Computed values

crystal & symmetry & case & method & remark & result \\
\hline
Li8Ta2O9 & P-1, No. 2 & Ta on the Li site (Ta_Li), 2i site at (0.29, 0.63, 0.05) & r2SCAN with HSE06 band edges & further charges may be stable & (-/2-) thermodynamic transition level below the conduction band edge 0.17 eV \\
sillenite Bi12GeO20 & - & vanadium atom occupying a Ge lattice site & r2SCAN with HSE06 band edges & further charges may be stable & (+/0) thermodynamic transition level below the conduction band edge 0.49 eV \\
Cs(NH3)NH2 & Pnma, No. 62 & native H interstitial (H_i) & r2SCAN with HSE06 band edges & - & (+/-) thermodynamic transition level below the conduction band edge 0.88 eV \\
SrMg3TiN4 & I41/a, No. 88 & vanadium atom occupying a Mg lattice site, 16f site at (0.02, 0.41, 0.06) & r2SCAN with HSE06 band edges & - & (-/2-) thermodynamic transition level below the conduction band edge 0.03 eV \\